Simulation summary

SnPtLa (F-43m, no. 216), lattice parameters set to ThPtSn values
functional: DFT-r2SCAN
average DOS within approximately ±0.2 eV of the Fermi level: 1.840 states/eV per atom
average vF: 1.777 10⁵ m/s

Ge2SiC (P-4m2, no. 115), (100) biaxial strain, ε = -1%
functional: DFT-r2SCAN
average DOS within approximately ±0.2 eV of the Fermi level: 0.043 states/eV per atom
strain energy: 2.898 meV atom⁻¹
average in-plane stress (σxx + σyy)/2 (tensile > 0): -2.749 GPa